Simulation summary

- orthorhombic NaZnBi (#62): r²SCAN+rVV10 volume 24.9 Å³/atom
- monoclinic TiTaN<sub>3</sub> (#12): r2SCAN meta-GGA volume 12.2 Å³/atom
- monoclinic La<sub>2</sub>Ni<sub>2</sub>Te<sub>5</sub> (#12): r²SCAN+rVV10 volume 27.0 Å³/atom
- orthorhombic ZrGe<sub>5</sub> (#63), NM calculation: r2SCAN meta-GGA volume 20.7 Å³/atom
- tetragonal La<sub>2</sub>WO<sub>5</sub> (#129): r2SCAN meta-GGA volume 14.8 Å³/atom
- trigonal ZrTi<sub>2</sub>Se<sub>6</sub> (#162): r²SCAN+rVV10 volume 23.3 Å³/atom
- orthorhombic YPtGe (#59): r2SCAN meta-GGA volume 19.4 Å³/atom
- triclinic BeIn<sub>2</sub>Si<sub>5</sub>S<sub>12</sub> (#1): r2SCAN meta-GGA volume 22.1 Å³/atom
- monoclinic Ni<sub>7</sub>Fe<sub>10</sub>O<sub>24</sub> (#12): r²SCAN+U volume 10.4 Å³/atom
- rhombohedral LaThC (#160): r²SCAN+rVV10 volume 26.4 Å³/atom
- orthorhombic antiperovskite Ba<sub>3</sub>SiO: r²SCAN+rVV10 volume 30.4 Å³/atom
- triclinic Sc(AsF<sub>6</sub>)F<sub>2</sub> (#2): HSE06+D3 volume 13.8 Å³/atom
- TaSi (Pnma): r2SCAN meta-GGA volume 16.1 Å³/atom
- Fe4Pt2CuGa (I4/mmm): r2SCAN meta-GGA volume 13.1 Å³/atom
- monoclinic Co<sub>2</sub>Au<sub>2</sub>Se<sub>5</sub> (#12): r²SCAN+rVV10 volume 18.7 Å³/atom
- monoclinic RuV<sub>2</sub>O<sub>7</sub> (#15): r²SCAN+rVV10 volume 10.1 Å³/atom
- V2ZnSi3 (P1): r2SCAN meta-GGA volume 12.9 Å³/atom
- MoGa2Si (C2/c): r2SCAN meta-GGA volume 17.8 Å³/atom
- orthorhombic Ba<sub>5</sub>(BO<sub>3</sub>)<sub>3</sub>Cl (#20): r2SCAN meta-GGA volume 17.2 Å³/atom
- monoclinic Ni<sub>9</sub>Cu<sub>3</sub>Ge<sub>10</sub>Si<sub>2</sub> (#6): DFT (PBEsol) volume 13.3 Å³/atom
- monoclinic CuAuTa<sub>2</sub>Se<sub>5</sub> (#11): r²SCAN+rVV10 volume 21.4 Å³/atom
- monoclinic La<sub>2</sub>PtO<sub>5</sub> (#4): r2SCAN meta-GGA volume 13.5 Å³/atom
- trigonal Lu<sub>6</sub>Mo<sub>2</sub>CrFe<sub>9</sub> (#164): r2SCAN meta-GGA volume 16.5 Å³/atom
- In2SbTe5 (P-3m1): r²SCAN+rVV10 volume 33.8 Å³/atom